DFT results

tetragonal F4 In2 Pb1 (space group No. 139) by rVV10 => mean atomic volume 19.8 A^3/atom